Calculated properties

Task: estimate the DFT (r2SCAN) result for In substituting for V in Ti2VO6 [C222] (1 in 4).
Answer: substitution energy 2.49 eV

Task: estimate the hybrid DFT (HSE06) result for the (11-20) surface of Hf2PdNi3Al2 [P3m1] (8.2 Å film) (remark: doubtful: it includes the strain energy of another functional's geometry).
Answer: surface energy 2.11 J/m²

Q: What does optB88-vdW give for a (100)-oriented surface of SrAg₃Ga [I4mm] (4.7 Å film)?
A: The average DOS within approximately ±0.2 eV of the Fermi level is 0.526 states/eV per atom.

Q: What does rVV10 give for beta-SeO₂ [Pmc2₁]?
A: The theoretical largest eigenvalue gap in the neighborhood of the Fermi level is 3.346 eV and the theoretical E_gap (HOMO-LUMO) is 3.346 eV.

Q: What does r²SCAN-L give for PtNiCu2 [P4mm]?
A: The average DOS within approximately ±0.4 eV of the Fermi level is 0.940 states/eV per atom.

Q: What does MS1 give for the (010) surface of Ga2AlB2P5 [Cm] (5.3 Å film) (remark: doubtful: it includes the strain energy of another functional's geometry)?
A: The surface energy is 1.02 J/m².

Task: estimate the hybrid DFT (HSE06) result for LuScMn₂Fe₂C₄ [C2].
Answer: average DOS within approximately ±0.4 eV of the Fermi level 0.176 states/eV per atom and alloy formation enthalpy from the F222 parent compounds LuScMn₄C₄ and LuScFe₄C₄ -30.12 meV/atom

Q: What does DFT-PBEsol give for Mn substituting for Cu in TiPt₂Cu [P4/mmm] (1 in 8)?
A: The average DOS within approximately ±0.4 eV of the Fermi level is 0.514 states/eV per atom, the DOS spin polarization near E_F is -13.72 %, the total magnetic moment per cell is 3.976 μ_B and the largest on-site spin moment is 3.655 μ_B.